Computed values

Compound; Space group; System; Functional; Result
Bi4PtTe3 (bismuth platinum telluride); #160; -; r2SCAN+rVV10; mean atomic volume 31.1 Å³ per atom
PbGeTe2; R3m; -; r2SCAN, of the electrons alone, at long wavelengths; "optical birefringence 0.150; real part of the refractive index 5.535"
GdVO4 (gadolinium vanadium oxide); #141; (100)-oriented surface; r²SCAN; E_vac − E_VBM 7.52 eV
CdGa2SiP4; I-4; -; r²SCAN; E_form -0.37 eV per atom
Ca-Ag compound CaAg2; #74; -; r2SCAN+rVV10; magnetic moment 0.00 μB per atom
FeGaF6; R-3; -; r2SCAN+U; mean atomic volume 12.1 Å³ per atom
C1 Cl1 F3; #160; (13-41)-oriented surface; r2SCAN+rVV10; surface formation energy 0.09 J m⁻²
ZrIn2; I41/amd; -; r2SCAN+rVV10; incompressibility 95 GPa